formula & space group & case & theory & result \\
\hline
CaLiSeCl & R3m, no. 160 & - & PBEsol & lowest optical phonon at the zone centre (negative if imaginary) 47.15 cm⁻¹; mean electronic relative permittivity 3.249; long-wavelength refractive index (mean over directions) 1.803; birefringence (extraordinary less ordinary index) -0.090 \\
CsNS$_{3}$ & R3m, no. 160 & with the lattice vectors of FrNS$_{3}$ & PBEsol & lowest optical phonon at the zone centre (negative if imaginary) 59.06 cm⁻¹ \\
osbornite (TiN) & - & (111)-plane biaxial strain: -1% & LDA & lowest optical phonon at the zone centre (negative if imaginary) 563.7 cm⁻¹ \\
GaB4P4Sb & Imm2 & - & PBEsol & lowest optical phonon at the zone centre (negative if imaginary) 97.39 cm⁻¹ \\
Al$_{3}$BN$_{2}$P$_{2}$ & P-4m2, no. 115 & 8 GPa & PBEsol & lowest optical phonon at the zone centre (negative if imaginary) 134.1 cm⁻¹ \\
Zn$_{3}$CdS$_{3}$Te & P3m1, no. 156 & -0.75% uniaxial strain parallel to [1-100] & HSE06 & lowest optical phonon at the zone centre (negative if imaginary) 40.30 cm⁻¹ \\
half-Heusler PtTiGe & F-43m, no. 216 & +2% uniaxial strain parallel to [001] & HSE06 & lowest optical phonon at the zone centre (negative if imaginary) 198.9 cm⁻¹ \\
Al3P2As & Pmm2 & - & PET-OMAD-S (machine-learned potential) & lowest optical phonon at the zone centre (negative if imaginary) 70.65 cm⁻¹; mean lattice thermal conductivity at 300 K 34.02 W/(m K); mean lattice thermal conductivity at 300 K with a single isotope of each element 34.02 W/(m K) \\
AlGaCu & F-43m, no. 216 & - & LDA & lowest optical phonon at the zone centre (negative if imaginary) 195.9 cm⁻¹ \\
SnMgO$_{3}$ & P2$_{1}$/m, no. 11 & -2.4% uniaxial strain parallel to [010] & rigid-ion Morse (force field) & lowest optical phonon at the zone centre (negative if imaginary) 96.56 cm⁻¹ \\
Rb4ZnP2 & R-3m & - & PBEsol & lowest optical phonon at the zone centre (negative if imaginary) 39.38 cm⁻¹ \\
Hg$_{2}$CdMg$_{3}$Se$_{6}$ & C2/m, no. 12 & - & PBEsol & lowest optical phonon at the zone centre (negative if imaginary) 32.27 cm⁻¹ \\
LiO$_{2}$Cl & Cmcm, no. 63 & - & BEEF-vdW & lowest optical phonon at the zone centre (negative if imaginary) 61.58 cm⁻¹ \\
Mg$_{4}$RbPAs$_{2}$ & P4/mmm, no. 123 & - & PBEsol & lowest optical phonon at the zone centre (negative if imaginary) 42.84 cm⁻¹ \\
Ti2WMoS2Se6 & Pmm2 & - & r2SCAN+D3(BJ) & lowest optical phonon at the zone centre (negative if imaginary) 22.34 cm⁻¹ \\
SiGe9 & I-4m2 & +0.8% uniaxial strain along [110] & PET-OMAD-S (machine-learned potential) & lowest optical phonon at the zone centre (negative if imaginary) 60.08 cm⁻¹ \\
CaIr2As2 & I4/mmm & - & PBEsol & lowest optical phonon at the zone centre (negative if imaginary) 93.57 cm⁻¹ \\
NbNaO$_{3}$ & P4mm, no. 99 & - & HSE06 & lowest optical phonon at the zone centre (negative if imaginary) 20.76 cm⁻¹ \\
ZrHfGe$_{2}$ & P4/mmm, no. 123 & - & LDA & lowest optical phonon at the zone centre (negative if imaginary) 85.97 cm⁻¹ \\
In$_{2}$Nb$_{5}$Ti & I4/mmm, no. 139 & - & PBEsol & lowest optical phonon at the zone centre (negative if imaginary) 78.41 cm⁻¹ \\
AlGa$_{3}$Sb$_{4}$ & Cm, no. 8 & - & PBEsol & lowest optical phonon at the zone centre (negative if imaginary) 36.44 cm⁻¹ \\
MoPt2-type Ni$_{2}$V & - & +3% uniaxial strain parallel to [001] & HSE12s & lowest optical phonon at the zone centre (negative if imaginary) 183.1 cm⁻¹ \\
ZnMgLi$_{2}$N$_{2}$ & R3m, no. 160 & - & PET-OMat-S (machine-learned potential) & lowest optical phonon at the zone centre (negative if imaginary) 193.2 cm⁻¹ \\
AgLaN & P4/nmm, no. 129 & - & HSE06 & lowest optical phonon at the zone centre (negative if imaginary) 75.39 cm⁻¹ \\
Ti5Al2 & C2/m & at 3 GPa & HSE06 & lowest optical phonon at the zone centre (negative if imaginary) 165.8 cm⁻¹ \\
Co$_{2}$GeS$_{4}$ & I-42m, no. 121 & - & r2SCAN & lowest optical phonon at the zone centre (negative if imaginary) 129.4 cm⁻¹ \\
kesterite SnZnAg$_{2}$Te$_{4}$ & - & (001)-plane biaxial strain: +1.5% & PET-OMat-S (machine-learned potential) & lowest optical phonon at the zone centre (negative if imaginary) 30.41 cm⁻¹ \\
CsClF$_{6}$ & R-3m, no. 166 & - & HSE06 & lowest optical phonon at the zone centre (negative if imaginary) 32.65 cm⁻¹ \\
In$_{2}$Sc$_{6}$O & Fm-3m, no. 225 & - & PBEsol & lowest optical phonon at the zone centre (negative if imaginary) 104.6 cm⁻¹; electron-phonon coupling constant λ 0.332; electrons' mean free path at 300 K 4.116 nm \\
PbS & P2$_{1}$/m, no. 11 & 3 GPa & PBEsol & lowest optical phonon at the zone centre (negative if imaginary) 36.19 cm⁻¹ \\
CuScSrTe$_{3}$ & Cmcm, no. 63 & - & PET-OMAD-S (machine-learned potential) & lowest optical phonon at the zone centre (negative if imaginary) 40.16 cm⁻¹ \\
brookite TiO2 & Pbca & +4.5% shear strain between [100] and [001] & HSE06 & lowest optical phonon at the zone centre (negative if imaginary) 110.0 cm⁻¹ \\